Calculated properties

1. adsorbate-free Y₂O₃(111) in the bixbyite structure, surface Y atom (bonded to 5 O, and to O of the adsorbate; 0.8 Å below the adsorbate-free surface's top heavy atom) beside reacted acetylacetone (enol) (split into C5H7O2 (on Y) and H (on O)), θ = 0.52 nm⁻²: r2SCAN on r2SCAN+rVV10 geometries (remark: other products may be lower) atoms-in-molecules (AIM) charge on Y in the ground state 2.22 e, Bader charge of Y with the core hole (hole charge included) 2.54 e